DFT-r2SCAN gives BaMg2Ge2 in I4/mmm a λe-ph of 0.22, a partial λ of the lowest three phonon branches relative to λ_tot of 25 %, a Tc of 0.00 K, a superconducting critical temperature Tc (anisotropic calculation) of 0.00 K, a γ (with electron-phonon mass enhancement) of 2.3 mJ/(K² mol of formula units) and a D(EF) including both spins of 0.16 per eV per atom. PBEsol+SOC predicts that tetragonal Mg₃Pt₂Au in P4/mmm has a λe-ph of 0.20, a partial λ of the lowest three phonon branches relative to λ_tot of 53 %, a Tc of 0.00 K, a superconducting critical temperature Tc (anisotropic calculation) of 0.00 K, a γ (with electron-phonon mass enhancement) of 4.1 mJ/(K² mol of formula units) and a D(EF) including both spins of 0.24 per eV per atom. DFT-r2SCAN predicts that hexagonal Y₃PdAl₃Si₂ in P6̄2m has a λe-ph of 0.46, a partial λ of the lowest three phonon branches relative to λ_tot of 17 %, a Tc of 0.94 K, a superconducting critical temperature Tc (anisotropic calculation) of 1.4 K, a McMillan superconducting critical temperature of 1.1 K and an Allen–Dynes Tc of 1.1 K. DFT-r2SCAN gives hexagonal BaPd₃Ag₂ in P6/mmm a λe-ph of 0.21, a partial λ of the lowest three phonon branches relative to λ_tot of 36 %, a Tc of 0.00 K, a superconducting critical temperature Tc (anisotropic calculation) of 0.00 K, a γ (with electron-phonon mass enhancement) of 5.5 mJ/(K² mol of formula units) and a D(EF) including both spins of 0.32 per eV per atom.